Calculated properties

r²SCAN+D3(BJ) run on orthorhombic SO2 (space group P212121) finished: lowest optical phonon at the zone centre (negative if imaginary) = 53.93 cm⁻¹
DFT-r2SCAN run on orthorhombic Ca2Mg2Au4AlGa (space group C222), (010) in-plane biaxial strain of -1.5% finished: lowest optical phonon at the zone centre (negative if imaginary) = 43.64 cm⁻¹